formula  system  theory  remark  surface stress along the 6.73 Å cell edge (tensile positive) [N/m]  surface stress perpendicular to the 6.73 Å cell edge (tensile positive) [N/m]  abs. shear surface stress (along the 6.73 Å cell axis) [N/m]
freestanding Hf₀.₅Zr₀.₅O₂ membrane with (-111) faces and 5 cation layers, derived from the monoclinic P21/c polymorph  alternating Hf/Zr layers, coverage of 5 H₂O per 44 Å² surface cell on each side  r2SCAN+rVV10  not checked against measurements  1.25  1.06  0.09